Calculated properties

Task: estimate the HSE06+D3 result for As₂Se₃ (space group P2₁/c).
Answer: theoretical minimum vertical gap between the valence and conduction bands 1.92 eV, volumetric mass density 5.42 g/cm^3 and energy above the lowest-energy combination of other phases -35 meV per atom
In experiments on it, the density is 4.85 g/cm³ (monoclinic, single crystal, 293 K). In experiments on As2Se3 (phase not stated), the smallest direct gap is 2.0 eV (single crystal, 300 K, optical absorption).

Q: What does r²SCAN give for the (011) surface of Ga3SiCN3 (space group Pm) (remark: may be polar)?
A: The surface formation energy is 2.11 J/m².